First-principles data

Compound & Functional & Remark & Shortest distance to an N atom at the transition state of the lowest-barrier hop [Å] & Elevation above the unadsorbed surface's outermost atom at the activated state of the easiest hop [Å] & net Bader charge at the saddle point of the lowest-energy hopping path [e] & Size of the adatom's Hirshfeld spin moment at the activated state of the easiest hop [μ_B] \\
\hline
Y_1 on clean GaN(101̄0) & r2SCAN+rVV10 & - & 1.97 & 1.77 & 1.53 & 0.16 \\
a single Ta adatom on monolayer h-BN under 1.5% of biaxial tension & r2SCAN+rVV10 & functionals disagree on its spin & 2.35 & 2.17 & 0.32 & 2.44 \\